With r2SCAN+rVV10, we obtain for manganese cluster containing 5 atoms on alpha-cristobalite SiO2(101), single silanol density 4.9 per nm² (most stable horizontal arrangement) (remark: the program warned about an electronic state; the flat form isn't level) a minimum Mn-Mn interatomic distance in the cluster of 2.57 Å, a distance to the nearest surface O atom of 2.18 Å, a Σq_Bader over the cluster atoms of 0.34 e, a cluster net spin magnetic moment from Hirshfeld analysis of 12.8 Bohr magnetons and a cluster adhesion energy referenced to the unrelaxed gas-phase cluster in its supported shape (positive means bound) of 1.27 eV.

With r2SCAN+rVV10, we obtain for a 3-atom manganese nucleus on the clean TiN(100) surface (most favorable stacked or standing-up configuration) a minimum Mn-Mn interatomic distance in the cluster of 2.52 Å, a distance to the nearest surface N atom of 1.92 Å, a Σq_Bader over the cluster atoms of 0.27 e, a cluster net spin magnetic moment from Hirshfeld analysis of 3.8 Bohr magnetons and a cluster adhesion energy referenced to the unrelaxed gas-phase cluster in its supported shape (positive means bound) of 4.49 eV.

With r2SCAN+rVV10, we obtain for manganese cluster (n = 6) on a monolayer MoS2 support (most stable horizontal arrangement) a minimum Mn-Mn interatomic distance in the cluster of 2.72 Å, a distance to the nearest surface S atom of 2.36 Å, a Σq_Bader over the cluster atoms of 2.57 e, a cluster net spin magnetic moment from Hirshfeld analysis of 1.2 Bohr magnetons and a cluster adhesion energy referenced to the unrelaxed gas-phase cluster in its supported shape (positive means bound) of 5.15 eV.